Calculated properties

Task: estimate the PET-OMat-S (machine-learned potential) result for SnGeSi10 in Cm, monoclinic.
Answer: heat of formation 0.06 eV atom⁻¹